Calculated properties

interface of Ge with In0.0625Ga0.9375P0.6875Sb0.3125, (110) orientation, at the in-plane lattice constant of Ge; HSE06 + spin-orbit coupling; VBO (first layer relative to the second layer): 0.391 eV; calculated band gap of the first layer: 0.716 eV